First-principles data

Crystal, Space group, System, Theory, Calculated electronic band gap [eV]
AlBAs2, P-4m2, +0.75% biaxial strain in the (001) plane, PBEsol, 0.4
ordered NbW0.5Mo0.5, Cmm2, -, SCAN, 0.0
In2 Mg1 N4 Zr1, I-42m, -, HSE06, 2.4
Ag1 Ca1 Ge2 Pt1, F222, fixed SrPtAgGe2 cell, PBEsol, 0.0
SrLaPd2P2, P-3m1, -, PBEsol+SOC, 0.0
Pt2Au3, R-3m, -, HSEsol, 0.0
Hf1 Se1, P6_3/mmc, -, HSE06, 0.0
Sr2Cu, Fm-3m, on the lattice of Sr2Rh, HSE06, 0.0
Ag2CdGeS2Se2, Fmm2, on the lattice of Ag2CdSiS2Se2, HSE06, 1.2
Al1 Au1 S2, R-3m, -1% isotropic strain within the (0001) plane, PBEsol, 1.4
F8 Mg1 Sb2, C2/m, -, optB86b-vdW, 4.6
K2 Pd1 Se2, Immm, -, HSE06, 1.6
Ge1 O6 Sn1 Zr1, Cm, -, HSE06, 3.8
La3Ni2, Fmmm, -, PBEsol+DMFT, 0.0
Co3 Ge1 Pd1 Si3, R3, -, PBEsol, 0.0
Ag3 Ca1 In1 Sr1, Cm, -, LDA, 0.0